crystal & system & method & remark & result \\
\hline
La at the Σ5 symmetric tilt grain boundary with [001] tilt axis and (310) GB plane in bcc Mo & one solute atom per 0.78 nm² & RPBE & only its sign in r2SCAN was checked against measurements & Rice-Wang change in the work of separation per solute atom (negative if embrittling) (solute at its most stable site on either fracture surface) -3.36 eV \\
bare cubic TaN(100), distorted & surface Ta atom (bonded to 5 N, and to Cl and Ta of the adsorbate; 0.5 Å below the adsorbate-free surface's top heavy atom; one of 2 alike) beside intact adsorbed TaCl5, coverage 0.65 per nm² & r²SCAN ΔSCF on r²SCAN+rVV10 geometries & its lab check passed, but had no case like this; the thin slab distorts; the surface is metastable, as it has a lower form; the slab is probably too thin, so it may be 0.4 eV off; its calibration, in a metal, may not carry over & core-level Ta 4f7/2 binding energy (from the Fermi level, calibrated to one measured line) 23.86 eV \\
coherent, periodic multilayer of rock-salt-type MgO and ZnO with layers parallel to (001) & 2 and 1 cation planes in turn, stress-free & r²SCAN+rVV10 & not checked against measurements & energy relative to 0.667 rock-salt MgO + 0.333 wurtzite ZnO 46.7 meV per formula unit \\
W(CH3)6 adsorbed on Si-terminated tetragonal WSi2(112) precovered with 4.8 I per nm² & 1.24 nm² cell & RPBE//rev-vdW-DF2 & the same calculation in rev-vdW-DF2 missed its lab check on clean surfaces & adsorption energy (negative if bound) 0.18 eV; change in adsorption energy from the clean surface (positive if weaker) -0.20 eV \\
a-In–Ga–Zn–O with cation ratio In:Ga:Zn = 1:2:1 & O atom (bonded to 2 In and 1 Ga; 3.13 Å from the defect) at an O vacancy with one H 2.3 Å away (charge -1; as H on metal; the missing O was bonded to 1 In, 2 Ga and 1 Zn; the metals nearest to the vacant site are Ga at 1.6 Å, In at 1.7 Å, Ga at 2.5 Å, Zn at 2.6 Å and In at 3.7 Å) & HSE06 on r²SCAN geometries & such values missed their lab check; a learned potential made the glass; metals trap two of the electrons, and in HSE06 such forms are almost never as stable as charge +1 & quadrupole coupling C_Q of ¹⁷O 4.14 MHz \\
Hf₀.₅Zr₀.₅O₂:Sr (Pca2₁, 3.12% cation-site substitution, 1.56% of O sites vacant for charge balance) & (111) film at -1% biaxial strain, one quasi-random Zr16Hf15SrO63 cell, uniform polarization reversal through the tetragonal structure & HSE06 on r²SCAN+rVV10 geometries & - & calculated band gap (at the transition state) 5.30 eV \\
dissociation of adsorbed SiH₃Cl into adsorbed SiH₂Cl and adsorbed H on the Si-terminated (011) surface of MnP-type RhSi (b < a < c setting) precovered with 10.1 F per nm² & 1.58 nm² cell & harmonic transition-state theory on RPBE//rev-vdW-DF2 & the surface itself rearranges; the layer rearranges into a lower form than its reference; an adsorbed state may be short-lived; the layer has a lower arrangement that the search missed; the saddle has no imaginary mode on a rigid slab; counts from the reactant's rearranged layer; may include a further rebuilding of the surface; the saddle is mainly another motion than the bond's breaking; the reactant is unbound in this method, so this means little & log10 of the forward rate constant in s⁻¹ (200 °C) 8.7; log10 of the forward rate constant in s⁻¹ (300 °C) 9.2; log10 of the forward rate constant in s⁻¹ (400 °C) 9.5 \\
InGaZnO4 (R3m) with Pb on 6.25% of the Ga sites (7.7×10²⁰ cm⁻³) & crystal with Ga and Zn in separate layers, periodic array of neutral dopants, at the undoped r2SCAN lattice & DFT-r2SCAN & not checked against measurements & mean linear lattice strain if the cell were freed 0.399 %; lattice strain along c if the cell were freed 0.309 %; lattice strain perpendicular to c if the cell were freed 0.444 %; linear lattice strain per dopant density 5.21 Å³; calculated change in the band gap from the dopants' lattice strain alone -0.044 eV \\
gaseous Si2HCl5 & name: pentachlorodisilane & G0W0@ωB97X-D3(BJ)//ωB97X-D3(BJ) & - & binding energy of occupied level 1 (counted from the highest, with levels of like energy grouped) 10.8 eV; binding energy of occupied level 2 (counted from the highest, with levels of like energy grouped) 12.1 eV; binding energy of occupied level 3 (counted from the highest, with levels of like energy grouped) 12.4 eV; binding energy of occupied level 4 (counted from the highest, with levels of like energy grouped) 12.7 eV; binding energy of occupied level 5 (counted from the highest, with levels of like energy grouped) 13.1 eV; binding energy of occupied level 6 (counted from the highest, with levels of like energy grouped) 14.5 eV \\
H/Ge(111) at a coverage of one H on every top-layer Ge atom & etch step (*Ge)Ge(OH)3 + H2O(g) → *GeH + Ge(OH)4(g) (H2O breaking the last Ge-Ge back bond; once the site has reacted with 2 H2O), 1.25 nm² cell & transition-state theory on HSE06-D3(BJ)//r²SCAN+rVV10 & r2SCAN+rVV10 missed its lab check on barriers & log10 of the rate of crossing the barrier in s⁻¹ (from the gas at 1 Torr, per free site, 25 °C) -18.7; log10 of the rate of crossing the barrier in s⁻¹ (from the gas at 1 Torr, per free site, 250 °C) -9.9; log10 of the rate of crossing the barrier in s⁻¹ (from the gas at 1 Torr, per free site, 600 °C) -5.2; log10 of the rate constant of crossing the barrier in s⁻¹ (from the adsorbed state, 25 °C) -15.1; log10 of the rate constant of crossing the barrier in s⁻¹ (from the adsorbed state, 250 °C) -3.5; log10 of the rate constant of crossing the barrier in s⁻¹ (from the adsorbed state, 600 °C) 2.6 \\
RuAl film grown by thermal ALD from sequential RuH₂(PF₃)₄ and Al(C₂H₅)₃ exposures, in that order, on Al/Ru-terminated RuAl(110) & doses: 10 Pa for 2 s then 100 Pa for 10 s, with 5 s purges & a mean-field microkinetic model on optB88-vdW//rev-vdW-DF2 (worse than guessing on published processes) & this model missed its lab check; growth from the precursor alone may be false; no growth of RuAl, with solid AlF3 favoured; that may be false, as this functional puts deposition too far uphill; the precursor alone deposits more if its residues can form a compound & net Al growth per cycle (100 °C) 0.00 atoms/nm²; net Ru growth per cycle (100 °C) 0.032 atoms/nm² \\
wurtzite aluminum nitride & Li-on-Al substitution complexed with a Sc-on-Al substitution, charge -1, spin 1/2, about Cs symmetry & PBEsol on HSE06 geometries & - & net spin on all the Al atoms 0.02 electrons; net spin on all the Li atoms 0.02 electrons; net spin on all the N atoms 0.95 electrons; net spin on all the Sc atoms 0.00 electrons \\